Simulation summary

IrTi in No. 65, +0.75% (001) biaxial strain by GAM (remark: without LO-TO splitting) -> ω<sub>max</sub>(Γ) 301 cm⁻¹
ZnCd<sub>3</sub>S<sub>4</sub> in No. 160 by r²SCAN (remark: without LO-TO splitting) -> ω<sub>max</sub>(Γ) 327 cm⁻¹